DFT results

[r2SCAN on HSE06 geometries] HfZrO4 (space group Pc), Pt on Hf's site, polar orthorhombic phase, Hf and Zr in alternate (001) planes, charge -1, spin 1/2, about C1 symmetry: spin population summed over all Hf atoms = 0.00 electrons, spin population summed over all O atoms = 0.35 electrons, spin population summed over all Pt atoms = 0.64 electrons, spin population summed over all Zr atoms = 0.01 electrons
[r2SCAN on HSE06 geometries] monoclinic hafnia (space group P21/c), Nb-for-Hf substitution neighboring an In-for-Hf substitution (Nb_Hf–In_Hf), q = +1, S = 1/2, approximately C1 symmetry: spin population summed over all Hf atoms = -0.04 electrons, spin population summed over all In atoms = 0.00 electrons, spin population summed over all Nb atoms = 0.00 electrons, spin population summed over all O atoms = 1.04 electrons
[HSE06] cubic Y2O3 (space group Ia-3), Hf on Y's site next to N on O's site, charge -1, spin 1/2, on the Y site with 6 O at a mean 2.28 Å, about C1 symmetry: spin population summed over all Hf atoms = 0.00 electrons, spin population summed over all N atoms = 0.00 electrons, spin population summed over all O atoms = 0.39 electrons, spin population summed over all Y atoms = 0.60 electrons
[r2SCAN on HSE06 geometries] HfSiO4 (space group I41/amd), Mn on Hf's site, charge -1, spin 2, about C2v symmetry: spin population summed over all Hf atoms = 0.01 electrons, spin population summed over all Mn atoms = 3.80 electrons, spin population summed over all O atoms = 0.18 electrons, spin population summed over all Si atoms = 0.01 electrons